Computed values

## YFeAl2(010) surface [Cmcm, #63]
r2SCAN meta-GGA results
γ_surf: 1.2 J m⁻²